## orthorhombic Mn3Rb2Se4 (Ibam, No. 72)
DFT-HSE06 results
theoretical minimum vertical gap between the valence and conduction bands: 3.34 eV

## monoclinic PdPO4·H2O (C2/c, No. 15)
DFT-r2SCAN results
theoretical minimum vertical gap between the valence and conduction bands: 1.24 eV

## hexagonal Cs3OAt (P63/mmc, No. 194)
r²SCAN+rVV10 results
theoretical minimum vertical gap between the valence and conduction bands: 1.83 eV
theoretical Eg (with SOC): 1.82 eV
theoretical lowest direct energy gap with spin–orbit effects: 1.82 eV

## triclinic C7H12O10PbS (P-1, No. 2)
DFT-HSE06 results
theoretical minimum vertical gap between the valence and conduction bands: 4.44 eV
theoretical Eg (with SOC): 4.28 eV
theoretical lowest direct energy gap with spin–orbit effects: 4.40 eV

## Na2Bi5AuO11 (P4/mbm)
DFT-HSE06 results
theoretical minimum vertical gap between the valence and conduction bands: 2.63 eV
theoretical Eg (with SOC): 1.74 eV
theoretical lowest direct energy gap with spin–orbit effects: 2.38 eV

## ScVO2Cl2 (Pmm2)
DFT-HSE06 results
theoretical minimum vertical gap between the valence and conduction bands: 2.94 eV

## rhombohedral YbAgK2Cl6 (R-3m, No. 166)
DFT-HSE06 results
theoretical minimum vertical gap between the valence and conduction bands: 2.55 eV

## Cs2Sc2NpTe6 (C2/m)
DFT-HSE06 results
theoretical minimum vertical gap between the valence and conduction bands: 1.58 eV